Computed values

hexagonal-diamond Ge (space group P63/mmc), +3.6% biaxial strain in the (10-10) plane by Tersoff (force field) → lowest optical phonon at the zone centre (negative if imaginary) 109.9 cm⁻¹
rhombohedral InHg (space group R-3m, rhombohedral), -1.2% biaxial strain in the (0001) plane by GGA-PBEsol → lowest optical phonon at the zone centre (negative if imaginary) 63.08 cm⁻¹
fluorite-type CuAl2 by PBE+D3 → lowest optical phonon at the zone centre (negative if imaginary) 268.9 cm⁻¹
B32 CdLi by r²SCAN → lowest optical phonon at the zone centre (negative if imaginary) 114.7 cm⁻¹
Sb3GaSe4Te2, 2D form, +1.5% biaxial strain in its plane by PET-OMAD-S+D3(BJ) (machine-learned potential) → lowest optical phonon at the zone centre (negative if imaginary) 27.68 cm⁻¹
orthorhombic ZrC2O6 (space group C222, orthorhombic) by MACE-MPA-0 (machine-learned potential) → lowest optical phonon at the zone centre (negative if imaginary) 36.80 cm⁻¹
hexagonal close-packed Re by EAM (force field) → lowest optical phonon at the zone centre (negative if imaginary) 126.9 cm⁻¹
AgP2 (space group P21/c), +1.5% shear strain between [001] and [010] by GGA-PBE → lowest optical phonon at the zone centre (negative if imaginary) 50.64 cm⁻¹